Simulation summary

zero-bias junction of FE Hf0.5Zr0.5O2(001) (Pca2_1) with Ta-terminated TaN(111) on both sides, t = 8 cation layers, ordered alloy, B1 TaN strain-matched to the film, abrupt monodomain model, P = 0 for cubic fluorite, 1/2 excess F per outermost cation at the top interface, P pointing from bottom to top by RPBE on r2SCAN+rVV10 geometries (remark: not checked against measurements; an electrode reconstructed; an electrode reconstructed in the reference capacitor; includes any change in the interface's reconstruction) -> energy change from the stoichiometric interface (relative to F2 at 0 K, uncorrected) -3.51 eV per F added
short-circuited Mo(110)/wurtzite Al0.67Sc0.33N(0001)/Mo(110) capacitor, 8 cation planes thick, ordered alloy with zigzag chains of the rarer cation, bcc Mo strained to fit the film, single domain, with 1/3 F added for each outermost cation at its top interface, polarized toward the top interface by RPBE on r2SCAN+rVV10 geometries (remark: not checked against measurements; includes any change in the interface's reconstruction) -> energy change from the stoichiometric interface (relative to F2 at 0 K, uncorrected) -3.21 eV per F added